Calculated properties

Cs2Cu(CO3)2 (Fdd2)
functional: r2SCAN+U
net spin moment: 0.00 μ_B/atom

Na3Sc2PaS6 (C2/m)
functional: DFT-r2SCAN
ωp: 1.18 eV
RMS Fermi velocity: 1.61 ×10⁵ m/s
λ × ρ0: 63.6 ×10⁻¹⁶ Ω m²
lowest free-carrier plasma energy: 0.32 eV
Drude plasma energy (maximum over directions): 1.44 eV
product of resistivity and electron mean free path along the most favourable axis: 43.3 ×10⁻¹⁶ Ω m²

Ni2Mn3V(PO4)6 (P1)
functional: r2SCAN+U
effective mass of electrons: 1.30 m0

Mg3PdPt2Ga3 (P-62m)
functional: DFT-r2SCAN
bare intraband plasma frequency ħω_p: 5.51 eV
lowest unscreened intraband plasma energy over electric-field directions: 5.12 eV
lowest plasmon frequency: 14.73 eV
localized surface plasmon resonance quality factor −ε1/ε2 at 633 nm: 0.83
solar absorptance at zero transmittance: 27 %
daylight transmittance of a 10 nm film: 25 %

BaTa2Se6 (P-31m)
functional: r2SCAN+rVV10
magnitude of e²qQ/h at the Ta site: 943 MHz
maximum tantalum nuclear quadrupole resonance (NQR) frequency: 202 MHz
Se-site Vzz: -2.42 ×10²¹ V/m²
selenium electric field gradient (EFG) asymmetry parameter: 0.26

BaNd2CoO5 (Immm)
functional: r2SCAN+U
ΔE to next VB (same spin): 0.22 eV

Na2Co5Mo4O16Cl4 (P-1)
functional: r2SCAN+U
mean net atomic charge of Na from Bader analysis: 0.91 e
mean net atomic charge of Co from Bader analysis: 1.44 e
mean net atomic charge of Mo from Bader analysis: 2.77 e
mean net atomic charge of O from Bader analysis: -1.08 e
mean net atomic charge of Cl from Bader analysis: -0.72 e

Na3PaSe4 (Cmmm)
functional: r2SCAN+rVV10
average Bader volume of Na: 9.5 Å3
average Bader volume of Pa: 20.1 Å3
average Bader volume of Se: 38.7 Å3

PdPtAl (P63/mmc)
functional: DFT-r2SCAN
L* (CIELAB colour): 81
a*: 0.00
b* coordinate in CIELAB colour space: 4
CIE 1976 a,b chroma: 4

BaSe2S (Cc)
functional: r2SCAN+rVV10
hull distance: 178 meV per atom
cohesion energy: 3.79 eV atom⁻¹
ρ: 4.16 g/cm^3

YMn2Al2C (P4/mmm)
functional: DFT-r2SCAN
n(Y 4d) per atom summed over filled states: 2.2
normalized first moment of the occupied Y 4d projected density of states about EF: -2.34 eV
n(Mn 3d) per atom summed over filled states: 5.7
normalized first moment of the occupied Mn 3d projected density of states about EF: -2.66 eV
n(Al 3p) per atom summed over filled states: 2.4
normalized first moment of the occupied Al 3p projected density of states about EF: -2.80 eV

CoGe2F6 (C2/c)
functional: r2SCAN+U
slope of Eg versus pressure: -22.5 meV/GPa
calculated V(dE_g/dV): 0.49 eV
calculated direct-gap volume deformation potential aV: 0.58 eV
d ln M/d ln V: 0.00
bulk modulus −V(∂P/∂V): 21.6 GPa

Hf2IrPt5 (Pbam)
functional: DFT-r2SCAN
DOS at EF with SOC: 0.43 per eV per atom
binding energy per atom relative to free atoms (SOC included): 6.59 eV atom⁻¹

Mg3Cd(CO3)4 (R32)
functional: DFT-r2SCAN
n(Cd 4d) per atom summed over filled states: 10
mean energy of the filled cadmium 4d states measured from the valence band edge: -6.51 eV
n(C 2p) per atom summed over filled states: 1.4
mean energy of the filled carbon 2p states measured from the valence band edge: -6.09 eV
n(O 2p) per atom summed over filled states: 4.9
mean energy of the filled oxygen 2p states measured from the valence band edge: -3.26 eV

RbFeScF6 (C2)
functional: r2SCAN+U
E_f: -3.42 eV atom⁻¹

CaCu3Cr2Sb2O12 (Pn-3)
functional: r2SCAN+U
net spin moment: 0.15 μ_B/atom

NpIr2B2C (I4/mmm)
functional: DFT-r2SCAN
L* (CIELAB colour): 75
a*: 2
b* coordinate in CIELAB colour space: -2
CIE 1976 a,b chroma: 3

CoTe (R3m)
functional: DFT-r2SCAN
DOS at EF with SOC: 0.81 per eV per atom

C2H4AlCl4Cu (Pna21)
functional: r2SCAN+rVV10
Cu-site Vzz: 5.42 ×10²¹ V/m²
copper electric field gradient (EFG) asymmetry parameter: 0.29
magnitude of e²qQ/h at the Cu site: 28.8 MHz
maximum copper nuclear quadrupole resonance (NQR) frequency: 14.6 MHz
Al-site Vzz: 1.29 ×10²¹ V/m²
aluminum electric field gradient (EFG) asymmetry parameter: 0.89

Y6Si2SbSe3 (C2/m)
functional: r2SCAN+rVV10
bare intraband plasma frequency ħω_p: 3.16 eV
lowest unscreened intraband plasma energy over electric-field directions: 2.97 eV
lowest plasmon frequency: 15.64 eV
interband threshold energy Eib: 0.64 eV
solar absorptance at zero transmittance: 63 %
daylight transmittance of a 10 nm film: 43 %

SrUF6 (Fm-3m)
functional: r2SCAN+U
average Bader volume of Sr: 17.9 Å3
average Bader volume of U: 17.8 Å3
average Bader volume of F: 18.7 Å3

La3Ru2 (R-3c)
functional: DFT-r2SCAN
magnitude of e²qQ/h at the Ru site: 66.4 MHz
maximum ruthenium nuclear quadrupole resonance (NQR) frequency: 19.9 MHz

BiCuCr2O8 (I-4m2)
functional: DFT-HSE06
calculated energy band gap: 1.39 eV

SrMgCo(PO4)2 (P-1)
functional: r2SCAN+U
maximum local spin magnetic moment μ_spin within a sphere: 2.57 μ_B